DFT results

With a mean-field microkinetic model on optB88-vdW//rev-vdW-DF2 (worse than guessing on published processes), we obtain for thermal ALD of Rh on Rh(111) from Rh(C2H4)2(acac), then Si2H6 (doses: 10 Pa for 2 s then 100 Pa for 10 s, with 5 s purges, acac: acetylacetonate) (remark: this model missed its lab check; the model has no sink for the precursor's carbon, so any that stays limits growth; saturation is unsure, as dense layers rebuild the surface; no growth of Rh, with solid SiC favoured; that may be false, as this functional puts deposition too far uphill) a net Rh growth per cycle (200 °C) of 0.00 atoms/nm² and a net Rh growth per cycle (300 °C) of 0.0080 atoms/nm².

With a mean-field microkinetic model on optB88-vdW//rev-vdW-DF2 (worse than guessing on published processes), we obtain for thermal RhSi ALD (first pulse: Rh(CH₂CHCH₂)(CO)₂, second pulse: SiH₃CH₃, substrate: Si-terminated RhSi(011), prototype: MnP, axes: b < a < c) (doses: 10 Pa for 2 s then 100 Pa for 10 s, with 5 s purges) (remark: this model missed its lab check; growth from the precursor alone may be false; the model has no sink for the precursor's carbon, so any that stays limits growth; no growth of RhSi, with solid C favoured; that may be false, as this functional puts deposition too far uphill; not yet steady) a net Rh growth per cycle (100 °C) of 0.00 atoms/nm² and a net Si growth per cycle (100 °C) of 0.00 atoms/nm².